InAl₂P₃ (P3m1) by r2SCAN -> cell parameter a 3.968 angstrom, c-axis lattice parameter 9.738 angstrom
(112̄0)-oriented hexagonal La₂O₃ surface, 9.8 Å film by PBEsol -> IP 3.91 eV
(001)-oriented monoclinic LaTaO₄ surface (P2₁/c), 11.4 Å film by PET-OMat-S (machine-learned potential) -> surface energy 0.80 J/m²
ordered Zn₀.₇₅Cd₀.₂₅Te (Pm3̄m) by PET-OMAD-S (machine-learned potential) -> ΔHf -0.17 eV/atom